Task: estimate the hybrid DFT (HSE06) result for the hydrogen–arsenic complex (H_{i}–As_{C}) in cubic diamond (C) (most stable geometry for each charge state) (remark: the pair may not be bound).
Answer: relaxation volume of the defect with charge +1, electron chemical potential at the VBM 15.7 Å³, relaxation volume in charge state +1 with the Fermi level at the conduction band minimum 16.6 Å³, lowest (most negative or least positive) strain derivative of the formation energy among defect orientations, (001) biaxial tension, charge state +1, Fermi level at the valence band maximum -848 meV/%, (dE_f/dε_∥)_max over orientations, (001) biaxial strain, tension positive, q = +1, EF = E_VBM -741 meV/%, dE_f/dε for uniaxial stress ∥ [110] (ε > 0 in tension, q = +1, EF = E_VBM, min. over orientations) -534 meV/% and max ∂E_form/∂ε for [110] uniaxial stress, tension positive, maximum taken over orientations, charge state q = +1, εF = VBM -306 meV/%